{"formula": "ScFeSb", "sg": "P6_3mc", "case": "opposite spins on successive (0001) layers", "xc": "PBEsol", "volume [Å³ per atom]": 17.2}